Calculated properties

α-cristobalite SiO2(101) surface with 4.9 single silanol groups per nm², band of the twist of SiH2 bonded to N and O (one mode per cell) at the reacting site after the step O-SiMe3* + SiH2(NEt2)2 → O-SiH2(NEt2)* + SiMe3(NEt2) (earlier: SiMe3(NMe2) binds at O-H and loses NMe2 as HNMe2), cell area 1.6 nm²; rev-vdW-DF2 (remark: such values missed their lab check in r2SCAN+rVV10; the product may have lower forms); harmonic wavenumber: 740 cm-1